DFT results

[RPBE ΔSCF on r2SCAN+rVV10 geometries] (110) surface of molybdenum with a 2×1 superstructure of oxygen in threefold hollows at half-monolayer coverage, surface Mo atom (bonded to O and 10 Mo, and to 2 C of the adsorbate; 0.9 Å below the adsorbate-free surface's top heavy atom) beside intact adsorbed RuCpEt(CO)2, coverage = 0.89/nm2 (remark: its lab check passed, but had no case like this): Mo 3d5/2 XPS peak position on a Fermi-referenced binding-energy scale calibrated with one measured line = 228.24 eV, Mo 3d5/2 core-level shift with respect to the substrate line = 0.35 eV
[HSE06 ΔSCF on r2SCAN+rVV10 geometries] (101) surface of α-cristobalite SiO2 with a single-silanol density of 4.9 nm⁻², Mo atom (in Cl2HMoO2; bonded to 2 O and 2 Cl, and to O of the surface) of the adsorbed product of the step O-MoOCl3* + H2O → O-MoOCl2(OH)* + HCl (earlier: MoOCl4 binds at O-H and loses Cl as HCl), coverage = 0.61/nm2 (remark: its lab check passed, but had no case like this; its calibration, in a metal, may not carry over; the product may have lower forms; less sure, as electrons probably drifted into a level that the hole pulls down; functionals disagree widely; less sure for a transition metal in a compound): Mo 3d5/2 XPS binding energy referred to the vacuum level of the surface before adsorption and calibrated to a single measured peak = 239.90 eV
[r2SCAN ΔSCF on r2SCAN+rVV10 geometries] bare, unpassivated (-111) surface of the monoclinic polymorph of HfO2, Mo atom (in ClMoO2; bonded to 2 O and Cl, and to 2 O of the surface) of the adsorbed product of the step MoO2Cl2 → MoO2Cl* + Cl*, coverage = 0.76/nm2 (remark: its lab check passed, but had no case like this; its calibration, in a metal, may not carry over; the product may have lower forms; less sure, as electrons probably drifted into a level that the hole pulls down; functionals disagree widely; less sure for a transition metal in a compound): Mo 3d5/2 XPS binding energy referred to the vacuum level of the surface before adsorption and calibrated to a single measured peak = 238.10 eV
[PBEsol ΔSCF on r2SCAN+rVV10 geometries] clean (111) surface of rhodium, Mo atom (bonded to 6 F, and to Rh of the surface) of intact adsorbed MoF6, coverage = 1.01/nm2 (remark: its lab check passed, but had no case like this; its calibration, in a metal, may not carry over; less sure for a transition metal in a compound): Mo 3d5/2 XPS peak position on a Fermi-referenced binding-energy scale calibrated with one measured line = 230.64 eV
[PBEsol ΔSCF on r2SCAN geometries] amorphous SiO2 between Mo(110) electrodes with 1.8 more O per nm², Mo atom (bonded to 14 Mo at 2.72 to 3.20 Å; 4.4 Å into the electrode from the electrode's outer plane) in a stack (remark: atoms' shifts narrowly missed their lab check; one small model of the interface; the stack has a lower, rebuilt form): Fermi-level-referenced Mo 3d5/2 binding energy (calibrated with one measured line) = 228.12 eV, ΔE_B(Mo 3d) relative to the mean line inside the electrode = 0.00 eV, molybdenum 3d binding energy shift excluding final-state screening, measured from the average line inside the electrode = 0.00 eV, Mo 3d ΔBE (screening contribution, vs. electrode-interior average) = 0.00 eV
[r2SCAN ΔSCF on r2SCAN+rVV10 geometries] clean (0001) surface of ruthenium, Mo atom (in C12H10Mo; bonded to 10 C, and to 2 Ru of the surface) of reacted Mo(C6H6)2 (split into C12H10Mo (on Ru) and 2 × H (on Ru)), coverage = 0.99/nm2 (remark: its lab check passed, but had no case like this; its calibration, in a metal, may not carry over; other products may be lower; less sure for a transition metal in a compound): Mo 3d5/2 XPS peak position on a Fermi-referenced binding-energy scale calibrated with one measured line = 227.93 eV
[r2SCAN ΔSCF on r2SCAN+rVV10 geometries] amorphous Al2O3 with a surface OH density of 7.2 nm⁻², Mo atom (bonded to O and 4 Cl, and to O of the surface) of intact adsorbed MoOCl4, coverage = 0.90/nm2 (remark: its lab check passed, but had no case like this; one small patch, and a learned potential made the glass; the surface is metastable, as it has a lower form; its calibration, in a metal, may not carry over; less sure, as electrons probably drifted into a level that the hole pulls down; less sure for a transition metal in a compound): Mo 3d5/2 XPS binding energy referred to the vacuum level of the surface before adsorption and calibrated to a single measured peak = 238.28 eV
[RPBE ΔSCF on r2SCAN+rVV10 geometries] clean (0001) surface of cobalt, Mo atom (in Cl2MoO; bonded to O and 2 Cl, and to 2 Co of the surface) of the adsorbed product of the step MoO2Cl2 → MoOCl2* + O*, coverage = 1.19/nm2 (remark: its lab check passed, but had no case like this; its calibration, in a metal, may not carry over; the product may have lower forms; about the mean of a spin-split line; less sure for a transition metal in a compound): Mo 3d5/2 XPS peak position on a Fermi-referenced binding-energy scale calibrated with one measured line = 228.85 eV